Relaxed structures from a DFT study of interstitial H near the interface of Si2N2O on Si(001)

They can include metastable forms and reference structures, such as a clean host or a free molecule. Learned potentials proposed many of the starting structures, and made any amorphous part.

A periodic cell (H9N50O25Si161, charge -1), relaxed in HSE06:
245
Lattice="11.5491 0 0 0 11.5491 0 -0.0578 0.2343 28.0609" pbc="T T T"
O 7.342 7.485 0.093
N 11.329 0.225 0.164
N 3.508 3.32 0.366
Si 9.506 3.906 0.73
Si 6.544 11.496 0.678
Si 1.383 0.326 0.893
Si 5.102 3.688 0.942
Si 5.882 7.631 0.862
Si 1.363 7.756 0.91
Si 9.705 0.098 0.981
Si 10.476 7.8 1.009
Si 2.084 4.01 1.144
Si 1.895 9.8 2.04
Si 5.821 1.805 2.127
Si 9.622 5.862 2.09
Si 5.961 9.646 2.096
Si 5.584 5.709 2.191
Si 9.534 2.056 2.256
Si 9.757 9.675 2.255
Si 1.676 2.076 2.415
Si 1.927 5.971 2.364
Si 3.897 9.755 3.381
Si 3.81 1.909 3.495
Si 7.642 5.806 3.454
Si 7.634 1.985 3.604
Si 11.478 5.764 3.591
Si 7.784 9.614 3.572
Si 0.094 9.741 3.616
Si 11.366 2.035 3.748
Si 3.828 5.924 3.697
Si 3.837 3.876 4.876
Si 7.672 3.934 4.909
Si 7.682 7.697 4.916
Si 11.536 7.751 4.905
Si 3.868 7.893 4.919
Si 3.829 11.586 4.895
Si 7.7 11.573 4.919
Si 11.515 0.066 5.015
Si 11.479 3.946 5.048
Si 1.924 0.069 6.301
Si 5.759 0.055 6.266
Si 1.927 3.891 6.271
Si 5.744 3.922 6.264
Si 9.55 3.933 6.339
Si 9.613 7.737 6.288
Si 1.92 7.776 6.266
Si 5.769 7.792 6.307
Si 9.583 11.591 6.339
Si 5.762 1.996 7.631
Si 1.944 5.822 7.615
Si 5.737 5.831 7.649
Si 1.893 9.685 7.648
Si 1.929 1.999 7.653
Si 9.576 1.995 7.667
Si 9.588 5.836 7.694
Si 5.763 9.713 7.671
Si 9.585 9.659 7.673
Si -0.018 1.998 8.99
Si 3.843 2.008 9.007
Si 7.661 1.991 9.029
Si 0.014 5.797 8.985
Si 3.822 5.805 9.028
Si 7.655 5.823 9.041
Si -0.019 9.687 9.022
Si 3.815 9.683 9.013
Si 7.677 9.686 9.044
Si 3.792 0.089 10.333
Si 0.006 7.72 10.326
Si 3.838 7.742 10.343
Si -0.016 0.095 10.365
Si -0.003 3.893 10.4
Si 3.818 3.889 10.424
Si 7.663 3.891 10.419
Si 7.633 7.752 10.37
Si 7.707 11.626 10.372
H 5.769 1.843 10.72
Si 5.731 0.395 11.598
Si 9.612 7.73 11.638
Si 1.908 0.152 11.72
Si 1.922 7.758 11.696
Si 5.719 7.774 11.741
Si 9.623 11.644 11.722
Si 5.735 3.844 11.789
Si 1.896 3.9 11.817
Si 9.613 3.897 11.762
Si 5.693 9.819 12.886
Si 1.911 9.74 12.962
Si 9.619 9.655 12.955
Si 5.741 5.819 13.086
Si 1.923 5.872 13.119
Si 9.572 5.862 13.061
Si 9.644 1.98 13.174
Si 1.897 1.993 13.261
Si 5.709 2.043 13.329
Si 7.627 9.563 14.163
Si 3.81 9.713 14.308
Si 0 9.822 14.278
Si 11.492 5.994 14.39
Si 3.86 5.814 14.504
Si 7.662 5.792 14.456
Si 7.735 1.951 14.554
Si 3.778 1.995 14.744
Si 11.512 2.037 14.681
Si 7.663 11.364 15.585
Si 3.773 7.825 15.704
Si 7.592 7.776 15.703
Si -0.026 8 15.67
Si 0.002 4.188 15.846
Si 7.825 3.913 15.901
Si 3.789 11.435 15.906
Si 11.438 11.491 15.938
Si 3.801 4.02 16.087
Si 9.542 8.231 16.898
Si 5.845 10.692 16.885
Si 5.65 8.18 17.044
Si 1.854 7.873 17.078
Si 5.898 3.672 17.218
Si 9.364 11.118 17.159
Si 9.735 4.44 17.311
Si 1.802 4.652 17.323
Si 1.829 11.103 17.256
O 9.291 1.002 18.006
N 1.688 6.31 18.03
N 1.901 9.448 17.987
N 9.104 9.594 18.052
N 6.086 2.196 18.26
H 10.045 3.371 18.283
O 5.329 7.261 18.416
O 1.5 3.506 18.486
Si 9.771 6.596 18.452
N 1.939 0.659 18.609
N 6.306 4.689 18.625
Si 6.157 0.496 18.715
N 8.265 7.162 19.094
Si 1.733 2.209 19.415
Si 5.503 5.978 19.412
Si 8.847 1.458 19.482
Si 6.639 3.26 19.501
Si 8.305 8.856 19.47
N 11.024 7.054 19.638
N 4.862 11.219 19.604
Si 3.32 0.345 19.707
Si 1.116 6.561 19.675
Si 1.661 9.457 19.687
N 7.495 0.483 19.874
H 7.917 6.682 19.917
O 6.823 9.395 19.937
N 3.372 2.053 19.969
N 8.24 3.015 19.964
N 4.109 5.137 19.994
O 0.09 9.66 20.05
N 2.11 7.911 20.341
O 10.118 1.174 20.447
N 2.535 10.626 20.611
Si 4.118 3.42 20.654
Si 10.849 8.402 20.717
Si 5.518 10.021 20.745
O 5.707 3.123 20.842
N 1.341 5.319 20.782
O 6.261 6.478 20.825
N 0.807 2.495 20.933
N 9.233 8.799 20.938
Si 2.999 5.479 21.235
N 4.732 8.601 21.435
Si 7.494 0.34 21.587
Si 10.845 2.072 21.586
Si 8.432 3.26 21.674
O 10.041 3.495 21.785
Si 1.342 3.905 21.781
Si 3.08 8.136 21.8
N 3.059 3.885 21.872
N 6.027 11.142 21.991
H 7.693 4.432 22.122
Si 5.906 7.455 22.1
O -0.036 8.176 22.187
Si 2.425 10.777 22.283
N 8.708 10.98 22.341
N 8.04 1.77 22.486
N 3.07 6.586 22.508
Si 8.684 9.296 22.475
N 7.172 8.472 22.741
O 1.083 11.436 22.839
O 3.614 11.715 22.752
N 2.581 9.254 22.985
Si 5.137 0.324 23.227
N 10.753 1.423 23.207
Si 9.139 0.719 23.403
N 5.165 2.034 23.392
H 6.038 2.541 23.402
N 0.802 4.262 23.433
N 5.384 6.392 23.467
H 6.793 8.801 23.628
Si 11.09 8.069 23.745
Si 0.812 1.093 23.885
O 7.946 6.05 23.87
N 9.732 9.129 23.91
N 2.194 2.138 23.96
Si 3.776 5.978 23.984
N 10.525 6.496 23.956
Si 3.865 2.609 24.301
N 3.492 4.321 24.44
Si 11.313 5.097 24.424
Si 6.527 5.979 24.617
Si 2.181 9.349 24.639
Si 1.886 3.692 24.675
Si 9.204 5.937 24.835
N 0.871 8.204 24.843
N 5.417 11.36 24.824
H 1.744 10.68 24.94
N 8.53 11.578 24.905
N 9.874 4.353 25.027
H 5.201 10.424 25.135
O 6.548 4.492 25.258
Si 9.21 10.044 25.275
O 0.562 0.716 25.445
N 3.206 6.796 25.399
O 3.436 9.303 25.74
O 6.438 7.139 25.762
N 0.692 5.511 25.862
Si 1.512 6.976 25.868
N 4.125 2.079 25.968
Si 5.424 0.987 26.069
N 6.87 1.964 26.142
O 8.092 9.196 26.109
O 8.905 6.684 26.246
N 9.797 1.742 26.328
N 1.638 3.235 26.339
O 10.416 10.495 26.276
Si 8.261 0.986 26.372
Si 10.978 0.48 26.541
Si 9.766 3.435 26.456
Si 6.883 3.626 26.613
Si 7.7 7.716 26.603
Si 3.538 7.949 26.649
Si 2.943 2.429 27.15
Si 0.805 4.412 27.26
N 8.379 3.881 27.376
N 1.98 7.662 27.387
O 5.454 11.68 27.463
O 5.796 4.216 27.608
N 10.794 3.987 27.7
O 4.702 8.019 27.729
H 10.015 8.169 27.658
O 2.405 1.01 27.79
N 8.143 0.294 28.004

A periodic cell (H17N100O50Si322, charge +1), relaxed in HSE06:
489
Lattice="11.5491 11.5491 0 -11.5491 11.5491 0 -0.0578 0.2343 28.0609" pbc="T T T"
O -4.205 7.486 0.097
O 7.343 7.487 0.096
N -0.221 0.228 0.167
N -0.222 11.777 0.168
N -8.043 14.875 0.372
N 3.506 14.874 0.373
Si -2.045 3.912 0.726
Si -5.005 11.498 0.675
Si 6.545 11.5 0.674
Si -2.045 15.462 0.727
Si -5.665 7.632 0.861
Si 5.883 7.635 0.86
Si 1.36 7.763 0.907
Si -10.168 11.881 0.892
Si 1.38 11.881 0.893
Si -6.448 15.243 0.941
Si 5.101 15.242 0.941
Si 1.362 19.311 0.909
Si -1.075 7.807 1.011
Si -1.846 11.653 0.979
Si 9.705 11.653 0.979
Si -1.074 19.357 1.011
Si 2.081 4.019 1.142
Si 2.082 15.568 1.143
Si -9.653 9.807 2.037
Si 1.894 9.807 2.037
Si -1.927 5.868 2.093
Si -5.588 9.649 2.094
Si 5.961 9.652 2.092
Si -5.733 13.358 2.122
Si 5.817 13.359 2.123
Si -1.925 17.419 2.092
Si 5.586 5.715 2.191
Si 5.586 17.262 2.193
Si -2.018 2.063 2.253
Si -1.794 9.684 2.254
Si -2.018 13.612 2.253
Si -1.79 21.233 2.255
Si 1.674 2.085 2.411
Si 1.92 5.98 2.366
Si 1.675 13.634 2.413
Si 1.922 17.529 2.368
Si -7.651 9.761 3.373
Si 3.898 9.766 3.371
Si -3.906 17.368 3.449
Si -3.907 5.817 3.453
Si -7.743 13.465 3.485
Si 3.807 13.467 3.488
Si -0.074 5.778 3.601
Si -3.765 9.621 3.567
Si 7.785 9.626 3.564
Si 0.091 9.754 3.612
Si -3.918 13.543 3.595
Si 7.631 13.545 3.596
Si -0.073 17.327 3.602
Si 0.096 21.302 3.614
Si -0.186 2.045 3.742
Si 3.825 5.936 3.689
Si -0.186 13.595 3.743
Si 3.826 17.483 3.692
Si -3.876 3.942 4.901
Si 3.832 3.885 4.861
Si -3.868 7.709 4.913
Si -0.023 7.773 4.908
Si -7.684 7.903 4.914
Si 3.863 7.907 4.907
Si -7.722 11.595 4.883
Si -3.849 11.583 4.907
Si 3.828 11.597 4.885
Si 7.7 11.586 4.91
Si 3.834 15.433 4.866
Si -3.874 15.492 4.896
Si -3.865 19.262 4.906
Si -0.011 19.321 4.911
Si -0.034 0.079 5.011
Si -0.072 3.949 5.049
Si -0.035 11.629 5.01
Si -0.069 15.498 5.05
Si -5.792 11.61 6.248
Si -5.806 15.493 6.238
Si 5.743 15.49 6.247
Si -2.004 3.941 6.337
Si 1.931 3.898 6.265
Si -5.782 7.807 6.298
Si -1.947 7.754 6.295
Si 1.916 7.803 6.255
Si 5.768 7.818 6.287
Si -9.623 11.622 6.293
Si -1.969 11.596 6.33
Si 1.925 11.628 6.293
Si 5.758 11.618 6.251
Si 9.581 11.602 6.33
Si 1.931 15.448 6.269
Si -2.005 15.49 6.334
Si -1.94 19.314 6.284
Si 1.925 19.34 6.27
Si 1.92 1.999 7.646
Si 1.919 5.845 7.583
Si 5.734 5.854 7.616
Si 1.895 9.707 7.65
Si -5.788 13.563 7.592
Si 1.924 13.551 7.649
Si 5.762 13.564 7.607
Si 1.941 17.38 7.608
Si 5.735 17.395 7.634
Si -1.964 5.845 7.688
Si -9.651 9.704 7.654
Si -5.787 9.729 7.661
Si -1.972 9.68 7.682
Si 5.762 9.733 7.659
Si 9.58 9.685 7.679
Si -1.962 13.546 7.66
Si 9.583 13.549 7.664
Si -1.947 17.405 7.669
Si -0.018 2.003 8.994
Si -3.9 5.837 9.023
Si 0.009 5.805 8.978
Si 3.806 5.865 8.967
Si -7.719 9.72 9.017
Si -3.892 9.721 9.05
Si -0.02 9.694 9.016
Si 3.826 9.733 9.01
Si 7.661 9.736 9.045
Si -3.896 13.546 8.995
Si -7.696 13.57 8.978
Si -0.017 13.552 8.993
Si 3.848 13.581 8.99
Si 7.658 13.562 9.009
Si -3.889 17.422 8.99
Si 0.013 17.355 8.978
Si 3.823 17.372 9.009
Si -0.019 21.244 9.017
Si 3.752 3.942 10.342
Si 0.004 7.726 10.316
Si 3.817 7.777 10.322
Si -3.819 15.472 10.347
Si 0.008 19.276 10.317
Si 3.824 19.307 10.328
Si -0.021 0.097 10.36
Si -0.007 3.901 10.395
Si -3.903 7.765 10.357
Si 7.653 7.784 10.35
Si -0.012 11.645 10.359
Si -7.726 11.682 10.366
Si -3.876 11.668 10.406
Si 3.837 11.687 10.363
Si 7.661 11.678 10.405
Si 0.001 15.451 10.393
Si 3.818 15.46 10.414
Si 7.662 15.456 10.41
Si -5.812 15.76 11.542
Si -1.934 7.726 11.631
Si -1.93 19.288 11.63
Si -5.829 7.705 11.7
Si 1.914 7.769 11.688
Si 5.721 7.787 11.686
Si -1.926 11.647 11.724
Si -9.644 11.708 11.724
Si 1.914 11.718 11.72
Si 9.613 11.66 11.725
Si 1.918 19.307 11.69
Si -1.937 3.895 11.761
Si 1.889 3.908 11.822
Si -5.821 11.611 11.753
Si 5.728 11.698 11.767
Si 5.734 15.432 11.788
Si -1.923 15.452 11.769
Si 1.897 15.45 11.814
H -5.982 14.569 12.602
Si -1.918 9.649 12.945
Si -1.922 21.21 12.946
Si -5.855 9.634 12.999
Si -9.645 9.737 12.953
Si 1.906 9.748 12.952
Si 5.696 9.711 12.992
Si -1.974 5.86 13.057
Si 1.914 5.884 13.11
Si 5.747 5.914 13.13
Si -1.965 17.422 13.053
Si 1.924 17.422 13.113
Si 5.745 17.359 13.116
Si -1.893 1.985 13.176
Si -1.881 13.525 13.166
Si -9.663 13.539 13.258
Si 1.891 13.547 13.26
Si 5.72 13.568 13.255
Si -5.826 13.246 13.487
Si -3.873 9.529 14.201
Si 7.671 9.547 14.202
Si -7.783 9.682 14.341
Si 3.77 9.699 14.338
Si 0.002 9.827 14.28
Si 0 21.376 14.279
Si -0.059 5.995 14.39
Si -0.051 17.544 14.389
Si -3.873 5.775 14.465
Si 3.838 5.802 14.503
Si 7.732 13.491 14.525
Si -3.86 17.336 14.46
Si 3.85 17.346 14.509
Si -3.754 13.475 14.582
Si -0.035 2.043 14.692
Si 3.789 13.533 14.708
Si -0.029 13.591 14.691
Si -7.821 13.494 14.784
Si -3.881 11.335 15.609
Si 7.656 11.368 15.592
Si -3.945 7.744 15.735
Si 3.775 7.805 15.722
Si -0.021 8 15.668
Si -3.948 19.306 15.731
Si 3.771 19.344 15.728
Si -0.021 19.549 15.667
Si -0.002 4.194 15.85
Si 0.001 15.742 15.847
Si -3.737 3.891 15.9
Si -7.771 11.393 15.944
Si 3.795 11.437 15.911
Si -0.107 11.492 15.943
Si -3.74 15.457 15.909
Si -0.112 23.042 15.942
Si 3.809 4.007 16.091
Si 3.805 15.548 16.085
Si -1.992 8.221 16.914
Si -5.704 10.675 16.911
Si 5.844 10.686 16.896
Si -1.993 19.778 16.91
Si 1.85 7.865 17.086
Si -5.895 8.164 17.06
Si 5.653 8.172 17.059
Si 1.846 19.407 17.091
Si -2.17 11.11 17.18
Si 9.362 11.123 17.163
Si -5.656 15.211 17.237
Si 5.893 15.211 17.23
Si -1.823 4.426 17.313
Si 1.792 4.644 17.33
Si -9.739 11.087 17.28
Si 1.831 11.101 17.265
Si -1.818 15.985 17.309
Si 1.799 16.187 17.329
N 1.685 6.302 18.027
N 1.906 9.442 17.981
N 9.101 9.594 18.043
O -2.263 12.545 18.008
O 9.287 12.552 18.004
N 1.681 17.846 18.03
N 1.891 20.981 17.991
N -2.442 9.585 18.053
H -1.494 3.352 18.27
N -5.461 13.737 18.259
N 6.086 13.737 18.259
H -1.512 14.902 18.263
O -6.224 7.249 18.42
O 5.326 7.248 18.415
O 1.5 3.49 18.476
Si -1.778 6.584 18.467
O 1.49 15.039 18.479
Si -1.778 18.141 18.464
N -9.615 12.2 18.613
N 1.938 12.203 18.609
N -5.242 16.231 18.625
N 6.305 16.231 18.624
Si -5.393 12.041 18.735
Si 6.157 12.042 18.729
N -3.287 7.158 19.088
N -3.287 18.713 19.083
Si 1.73 2.202 19.424
Si 5.501 5.97 19.422
Si 1.731 13.752 19.424
Si 5.5 17.516 19.424
Si -3.246 8.85 19.481
Si 8.303 8.857 19.475
Si -2.699 13.002 19.491
Si 8.85 13.004 19.487
Si -4.905 14.802 19.509
Si 6.642 14.802 19.505
N -0.527 7.04 19.643
N -6.69 11.209 19.606
N 4.86 11.211 19.603
N -0.528 18.589 19.644
Si 1.117 6.553 19.685
Si 1.661 9.45 19.688
Si -8.233 11.885 19.718
Si 3.319 11.888 19.715
Si 1.115 18.097 19.687
Si 1.656 20.992 19.698
H -3.649 6.677 19.905
O -4.729 9.392 19.927
O 6.819 9.393 19.925
N -4.054 12.028 19.879
N 7.497 12.028 19.875
H -3.647 18.234 19.902
N 4.109 5.126 19.993
O 0.085 9.646 20.031
N -8.177 13.595 19.963
N 3.372 13.597 19.965
N -3.303 14.561 19.964
N 8.244 14.563 19.962
N 4.107 16.675 19.996
O 0.082 21.195 20.041
N 2.11 7.904 20.338
N 2.108 19.448 20.343
O -1.424 12.715 20.444
O 10.125 12.717 20.441
N -9.021 10.617 20.612
N 2.529 10.62 20.61
Si -0.7 8.396 20.722
Si -7.431 14.957 20.661
Si 4.119 14.958 20.662
Si -0.704 19.942 20.725
N 1.345 5.306 20.779
O -5.284 6.471 20.826
Si -6.03 10.011 20.755
Si 5.518 10.014 20.751
O -5.84 14.661 20.841
O 5.709 14.662 20.841
N 1.343 16.853 20.784
O -5.283 18.022 20.824
N 0.808 2.488 20.933
N -2.317 8.792 20.941
N 0.809 14.034 20.936
N -2.32 20.342 20.938
Si 3.001 5.469 21.24
Si 2.999 17.017 21.243
N -6.818 8.589 21.433
N 4.732 8.591 21.43
Si -0.703 2.064 21.588
Si -4.055 11.884 21.596
Si 7.495 11.886 21.592
Si -0.702 13.611 21.591
Si -3.113 3.259 21.677
Si -3.111 14.807 21.68
O -1.503 3.49 21.779
Si 1.343 3.896 21.789
Si 3.082 8.13 21.803
O -1.502 15.037 21.781
Si 1.343 15.442 21.792
Si 3.081 19.676 21.808
N 3.06 3.875 21.875
N 3.06 15.423 21.878
N -5.523 11.138 21.993
N 6.027 11.139 21.99
H -3.853 4.432 22.121
Si -5.642 7.446 22.106
Si 5.907 7.449 22.105
H -3.852 15.981 22.121
O -0.033 8.18 22.188
O -0.036 19.724 22.19
Si -9.126 10.772 22.288
Si 2.424 10.773 22.285
N -2.838 10.976 22.342
N 8.711 10.977 22.34
N 3.069 6.58 22.508
Si -2.865 9.292 22.482
Si 8.684 9.293 22.48
N -3.505 13.315 22.485
N 8.044 13.316 22.483
N 3.068 18.127 22.512
N -4.382 8.474 22.738
N 7.168 8.474 22.738
O -7.934 11.718 22.733
O 3.615 11.718 22.733
O -10.467 11.431 22.841
O 1.082 11.432 22.839
N -8.963 9.249 22.989
N 2.586 9.25 22.986
N -0.794 1.419 23.208
Si -6.417 11.873 23.229
Si 5.134 11.874 23.227
N -0.795 12.966 23.21
N 0.8 4.258 23.433
Si -2.407 12.264 23.407
Si 9.141 12.265 23.405
N -6.385 13.584 23.391
N 5.164 13.584 23.391
H -5.509 14.084 23.419
H 6.04 14.085 23.418
N 0.8 15.805 23.436
N -6.166 6.389 23.47
N 5.384 6.389 23.468
H -4.769 8.818 23.616
H 6.783 8.815 23.618
Si -0.458 8.069 23.749
Si -0.459 19.617 23.751
Si 0.814 1.089 23.889
O -3.604 6.053 23.872
N -1.818 9.127 23.914
Si 0.815 12.637 23.89
O -3.604 17.601 23.872
N -1.818 20.677 23.913
Si 3.776 5.976 23.989
N -1.024 6.496 23.952
N -9.355 13.684 23.962
N 2.194 13.683 23.964
Si 3.776 17.523 23.992
N -1.024 18.045 23.956
Si -7.684 14.158 24.304
Si 3.866 14.157 24.304
N 3.49 4.32 24.44
Si -0.238 5.096 24.423
N 3.49 15.868 24.443
Si -0.237 16.644 24.425
Si -5.022 5.978 24.622
Si 2.184 9.349 24.642
Si -5.023 17.527 24.621
Si 2.184 20.898 24.645
Si 1.885 3.69 24.678
Si 1.885 15.238 24.68
Si -2.346 5.939 24.835
N 0.872 8.206 24.844
N -6.141 11.36 24.825
N 5.41 11.36 24.823
Si -2.346 17.487 24.837
N 0.871 19.756 24.847
H -9.793 10.685 24.938
H 1.754 10.683 24.936
N -3.02 11.576 24.907
N 8.529 11.577 24.906
N -1.677 4.354 25.028
N -1.677 15.902 25.029
H -6.353 10.423 25.137
H 5.198 10.422 25.135
Si -2.341 10.042 25.28
Si 9.208 10.043 25.278
O -5.003 16.039 25.258
O 6.548 16.038 25.258
N 3.206 6.796 25.401
O -10.987 12.262 25.448
O 0.562 12.26 25.449
N 3.205 18.344 25.404
O -8.111 9.302 25.747
O 3.438 9.302 25.744
O -5.114 7.136 25.768
O 6.435 7.137 25.766
N 0.691 5.512 25.859
Si 1.511 6.977 25.868
N 0.691 17.06 25.862
Si 1.511 18.525 25.871
N -7.423 13.632 25.971
N 4.126 13.63 25.972
O -3.461 9.197 26.112
O 8.088 9.197 26.111
Si -6.128 12.536 26.07
Si 5.422 12.535 26.07
N -4.682 13.513 26.144
N 6.868 13.512 26.145
O -2.643 6.686 26.247
O -2.644 18.234 26.249
N 1.637 3.235 26.343
O -1.137 10.494 26.283
N -1.753 13.291 26.331
N 9.797 13.292 26.331
N 1.637 14.783 26.344
O -1.137 22.044 26.282
Si -3.289 12.536 26.372
Si 8.261 12.537 26.371
Si -1.784 3.436 26.456
Si -0.573 12.028 26.543
Si 10.977 12.029 26.542
Si -1.784 14.984 26.457
Si -3.851 7.716 26.604
Si -4.668 15.176 26.613
Si 6.881 15.175 26.614
Si -3.851 19.266 26.603
Si 3.539 7.948 26.65
Si 3.539 19.496 26.652
Si -8.605 13.982 27.151
Si 2.944 13.98 27.152
Si 0.803 4.415 27.257
Si 0.803 15.963 27.259
N -3.172 3.882 27.379
N 1.979 7.662 27.39
N -3.172 15.43 27.379
N 1.979 19.211 27.392
O -6.099 11.679 27.465
O 5.452 11.678 27.464
O -5.753 15.77 27.61
O 5.796 15.77 27.61
N -0.757 3.991 27.702
O -6.85 8.018 27.739
O 4.699 8.019 27.736
H -1.54 8.172 27.662
N -0.756 15.538 27.703
H -1.537 19.723 27.661
O -9.141 12.564 27.797
O 2.407 12.562 27.798
N -3.408 11.847 28.008
N 8.143 11.847 28.008
